Computed values

Compound & System & Functional & Remark & Initial-state Ga 1s core-level binding energy shift relative to the Ga average in the defect-free film [eV] & Initial-state Ga 1s core-level shift (CLS) from the same atom's binding energy in the pristine structure [eV] \\
\hline
a-InGaZnO4 at a low density of 4.75 g/cm³ & Ga atom (bonded to 4 O; 3.48 Å from the defect) at an O vacancy holding one H (charge -1; as H on metal; the missing O was bonded to 1 In, 2 Ga and 1 Zn; nearest metals Ga at 1.9 Å, Ga at 2.2 Å, In at 2.3 Å, Ga at 2.9 Å and Zn at 3.0 Å) & DFT-r2SCAN & not checked against measurements; a learned potential made the glass; metals trap two of the electrons, and in HSE06 such forms are almost never as stable as charge +1; without the cell's charged background, about 0.2 eV higher per unit of positive charge; with the core hole its sign may differ & -0.19 & -0.09 \\
a-InGaZnO (In:Ga:Zn = 1:3:6) & Ga atom (bonded to 4 O; 2.86 Å from the defect) at interstitial H (charge -1; as a hydroxyl; nearest metals Zn at 2.4 Å, Zn at 2.5 Å, Ga at 2.8 Å, Ga at 2.9 Å and Zn at 2.9 Å) & DFT-r2SCAN & not checked against measurements; a learned potential made the glass; it may ionize in a larger cell; metals trap two of the electrons, and in HSE06 such forms are almost never as stable as charge +1; without the cell's charged background, about 0.2 eV higher per unit of positive charge; with the core hole its sign may differ & 0.06 & 0.06 \\
amorphous Ga2O3 & Ga atom (bonded to 5 O; 2.83 Å from the defect) at interstitial H (charge -1; as H on metal; nearest metals Ga at 1.6 Å, Ga at 2.5 Å, Ga at 2.6 Å, Ga at 2.8 Å and Ga at 3.7 Å) & DFT-r2SCAN & not checked against measurements; a learned potential made the glass; usually not the lowest form at this charge; includes a lasting rearrangement of the glass; without the cell's charged background, about 0.2 eV higher per unit of positive charge; with the core hole its sign may differ & -0.31 & -0.17 \\
a-InGaZnO (In:Ga:Zn = 2:1:3) & Ga atom (bonded to 5 O; to 4 O without the defect; 3.25 Å from the defect) at interstitial H (charge +1; as a hydroxyl; nearest metals Zn at 2.5 Å, Zn at 2.5 Å, In at 2.7 Å, Zn at 2.7 Å and In at 3.0 Å) & DFT-r2SCAN & not checked against measurements; a learned potential made the glass; without the cell's charged background, about 0.2 eV higher per unit of positive charge; with the core hole its sign may differ & 0.04 & -0.09 \\
amorphous Ga-Zn oxide (Ga:Zn = 1:2) & Ga atom (bonded to 4 O; 3.36 Å from the defect) at an O vacancy holding two H (charge +2; as one H on metal and a hydroxyl; the missing O was bonded to 1 Ga and 3 Zn; nearest metals Ga at 1.9 Å, Zn at 1.9 Å, Zn at 2.1 Å, Zn at 2.8 Å and Zn at 3.3 Å) & DFT-r2SCAN & not checked against measurements; a learned potential made the glass; without the cell's charged background, about 0.2 eV higher per unit of positive charge; with the core hole its sign may differ & -0.27 & -0.02 \\
a-InGaZnO (In:Ga:Zn = 4:2:3) & Ga atom (bonded to 4 O; 3.76 Å from the defect) at an O vacancy holding two H (charge 0; as two H on metals; the missing O was bonded to 2 In and 2 Ga; nearest metals Ga at 1.7 Å, Ga at 2.2 Å, In at 2.4 Å, In at 2.4 Å and Zn at 3.6 Å) & DFT-r2SCAN & not checked against measurements; a learned potential made the glass; with the core hole its sign may differ & -0.14 & 0.07 \\
amorphous In-Ga-Zn oxide (In:Ga:Zn = 1:2:1) & Ga atom (neighbours O at 1.83, 1.87, 1.99 and 2.12 Å; H at 1.65 Å; nearest metal Zn at 2.72 Å; 1.65 Å from the defect) at interstitial H (charge -1; as H on metal; nearest metals Ga at 1.7 Å, In at 2.1 Å, In at 2.4 Å, Zn at 2.8 Å and In at 3.0 Å) & DFT-r2SCAN & not checked against measurements; a learned potential made the glass; usually not the lowest form at this charge; includes a lasting rearrangement of the glass; without the cell's charged background, about 0.2 eV higher per unit of positive charge; with the core hole its sign may differ & -0.14 & -0.07 \\
amorphous Ga-Zn oxide (Ga:Zn = 2:1) & Ga atom (bonded to 5 O; 3.57 Å from the defect) at interstitial H (charge -1; as a hydroxyl; nearest metals Ga at 2.5 Å, Ga at 2.5 Å, Zn at 2.9 Å, Ga at 3.0 Å and Ga at 3.2 Å) & DFT-r2SCAN & not checked against measurements; a learned potential made the glass; metals trap two of the electrons, and in HSE06 such forms are almost never as stable as charge +1; includes a lasting rearrangement of the glass; without the cell's charged background, about 0.2 eV higher per unit of positive charge; with the core hole its sign may differ & -0.28 & 0.14 \\
amorphous In-Ga-O with In:Ga = 3:1 & Ga atom (bonded to 4 O; 3.84 Å from the defect) at interstitial H (charge -1; as a hydroxyl; nearest metals In at 2.5 Å, In at 2.7 Å, In at 2.7 Å, In at 2.7 Å and In at 2.8 Å) & DFT-r2SCAN & not checked against measurements; a learned potential made the glass; it may ionize in a larger cell; metals trap two of the electrons, and in HSE06 such forms are almost never as stable as charge +1; without the cell's charged background, about 0.2 eV higher per unit of positive charge; with the core hole its sign may differ & 0.00 & -0.03 \\
amorphous Ga-Zn-O with Ga:Zn = 1:1 & Ga atom (bonded to 4 O; 3.75 Å from the defect) at an O vacancy holding one H (charge -1; as H on metal; the missing O was bonded to 1 Ga and 3 Zn; nearest metals Ga at 1.5 Å, Zn at 1.7 Å, Zn at 1.8 Å, Zn at 2.0 Å and Ga at 3.3 Å) & DFT-r2SCAN & not checked against measurements; a learned potential made the glass; metals trap two of the electrons, and in HSE06 such forms are almost never as stable as charge +1; without the cell's charged background, about 0.2 eV higher per unit of positive charge; with the core hole its sign may differ & 0.12 & -0.12 \\
amorphous Ga-Zn-O with Ga:Zn = 5:1 & Ga atom (bonded to 5 O; 3.48 Å from the defect) at interstitial H (charge -1; as a hydroxyl; nearest metals Ga at 2.3 Å, Zn at 2.4 Å, Ga at 2.5 Å, Ga at 2.6 Å and Ga at 2.7 Å) & DFT-r2SCAN & not checked against measurements; a learned potential made the glass; metals trap two of the electrons, and in HSE06 such forms are almost never as stable as charge +1; includes a lasting rearrangement of the glass; without the cell's charged background, about 0.2 eV higher per unit of positive charge; with the core hole its sign may differ & -0.33 & 0.11 \\
amorphous In-Ga-O with In:Ga = 1:1 & Ga atom (bonded to 4 O; 2.78 Å from the defect) at interstitial H (charge +1; as a hydroxyl; nearest metals In at 2.6 Å, In at 2.7 Å, Ga at 2.8 Å, In at 2.8 Å and Ga at 2.9 Å) & DFT-r2SCAN & not checked against measurements; a learned potential made the glass; without the cell's charged background, about 0.2 eV higher per unit of positive charge; with the core hole its sign may differ & 0.71 & 0.15 \\